| formula | symmetry | case | theory | remark | result |
|---|---|---|---|---|---|
| La<sub>2</sub>Pd<sub>2</sub>Cu | Immm, No. 71 | - | HSE | - | mean density of states in a window of roughly ±0.4 eV centred on E<sub>F</sub> 0.582 states/eV per atom |
| Fr<sub>5</sub>PtPoO<sub>2</sub> | P4/mmm, No. 123 | - | OFR2 | doubtful: the average over energy may be far from the value at the Fermi level itself, and can even change the other way | mean density of states in a window of roughly ±0.4 eV centred on E<sub>F</sub> 0.588 states/eV per atom |
| V<sub>5</sub>Se<sub>2</sub>S<sub>2</sub> | C2/m, No. 12 | - | rMS-RPBEl | - | mean density of states in a window of roughly ±0.4 eV centred on E<sub>F</sub> 0.643 states/eV per atom |
| CrB-type nickel monoboride | - | - | r²SCAN | - | mean density of states in a window of roughly ±0.4 eV centred on E<sub>F</sub> 0.293 states/eV per atom |
| TiNbWAl<sub>5</sub> | P4/mmm, No. 123 | - | rev-vdW-DF2 | - | mean density of states in a window of roughly ±0.4 eV centred on E<sub>F</sub> 0.571 states/eV per atom |
| CdO | Fm-3m | Se substituting for Cd, 1 in 16 | HSE | - | mean density of states in a window of roughly ±0.4 eV centred on E<sub>F</sub> 0.058 states/eV per atom |
| Ir<sub>3</sub>B<sub>2</sub> | Fdd2, No. 43 | neutral interstitial N, 30-atom supercell | r²SCAN | - | mean density of states in a window of roughly ±0.4 eV centred on E<sub>F</sub> 0.450 states/eV per atom |
| Mg<sub>3</sub>YCu<sub>8</sub> | Cm, No. 8 | neutral vacant Cu site (site 2 of 4), 36-atom supercell | HSE | - | mean density of states in a window of roughly ±0.4 eV centred on E<sub>F</sub> 0.384 states/eV per atom |
| Pt<sub>4</sub>Cu<sub>3</sub> | R3, No. 146 | neutral vacant Pt site (site 1 of 2), 28-atom supercell | r²SCAN | - | mean density of states in a window of roughly ±0.4 eV centred on E<sub>F</sub> 0.781 states/eV per atom |
| Ti<sub>5</sub>Pt<sub>3</sub> | P-4m2, No. 115 | substitutional Cu on the Pt site (12-fold site), 1-in-12 replacement | r²SCAN | - | mean density of states in a window of roughly ±0.4 eV centred on E<sub>F</sub> 0.808 states/eV per atom |
| Ti3Ru2Sn3 | P-62m | neutral Ru-on-Ti antisite, 24-atom cell | r²SCAN | - | mean density of states in a window of roughly ±0.4 eV centred on E<sub>F</sub> 0.581 states/eV per atom |
| Hf<sub>2</sub>Pt<sub>9</sub>Pd | P4/mmm, No. 123 | neutral vacant Pt site (site 3 of 4), 24-atom supercell | GGA-PBEsol | doubtful | mean density of states in a window of roughly ±0.4 eV centred on E<sub>F</sub> 0.802 states/eV per atom |
| Ta<sub>4</sub>CoSi | I422, No. 97 | neutral vacant Ta site, 24-atom supercell | r²SCAN+SOC | - | mean density of states in a window of roughly ±0.4 eV centred on E<sub>F</sub> 0.799 states/eV per atom |
| V6IrGe | Pm-3 | neutral Ir vacancy, 32-atom cell | rev-vdW-DF2 | - | mean density of states in a window of roughly ±0.4 eV centred on E<sub>F</sub> 1.118 states/eV per atom |
| TiNb<sub>2</sub>N<sub>3</sub> | P-6m2, No. 187 | - | r²SCAN+rVV10 | - | mean density of states in a window of roughly ±0.4 eV centred on E<sub>F</sub> 0.354 states/eV per atom |
| Pd<sub>6</sub>Au<sub>4</sub>MgAl | Amm2, No. 38 | - | r²SCAN | - | mean density of states in a window of roughly ±0.4 eV centred on E<sub>F</sub> 0.304 states/eV per atom; energy of mixing ΔE<sub>mix</sub> (reference states: Pd<sub>3</sub>Au<sub>2</sub>Al and Pd<sub>3</sub>Au<sub>2</sub>Mg, both in space group Cmmm) -3.966 meV atom⁻¹ |
| 9R-BaRuO3 | R-3m | Bi substituting for Ba (site 2 of 2), 1 in 6 | HISS | doubtful: the cells may differ in a second way, such as a distortion that only some of them made, so their differences needn't come from the stated change | mean density of states in a window of roughly ±0.4 eV centred on E<sub>F</sub> 0.097 states/eV per atom |
| Ba<sub>2</sub>Au<sub>4</sub>AgSi<sub>3</sub> | C222, No. 21 | - | HSE | - | mean density of states in a window of roughly ±0.4 eV centred on E<sub>F</sub> 0.320 states/eV per atom |
| Pd7SnGe2 | Fmmm | Pt substituting for Pd (11-fold site), 1 in 21 | r²SCAN | - | mean density of states in a window of roughly ±0.4 eV centred on E<sub>F</sub> 0.319 states/eV per atom |
| YScPd | P31m, No. 157 | substitutional Ta on the Sc site, 1-in-9 replacement | MGGAC | - | mean density of states in a window of roughly ±0.4 eV centred on E<sub>F</sub> 0.930 states/eV per atom |
| Sc4C2Bi | R-3m | - | r²SCAN | - | mean density of states in a window of roughly ±0.4 eV centred on E<sub>F</sub> 0.549 states/eV per atom |
| TaRu2Rh | P4/mmm | neutral Rh-on-Ru antisite, 32-atom cell | GGA-PBEsol | - | mean density of states in a window of roughly ±0.4 eV centred on E<sub>F</sub> 0.912 states/eV per atom |
| fluorite-type PtIn<sub>2</sub> | - | substitutional As on the Pt site, 1-in-8 replacement | r²SCAN | - | mean density of states in a window of roughly ±0.4 eV centred on E<sub>F</sub> 0.310 states/eV per atom |
| Ca2YO3 | C2/m | - | r²SCAN-L | - | mean density of states in a window of roughly ±0.4 eV centred on E<sub>F</sub> 0.191 states/eV per atom |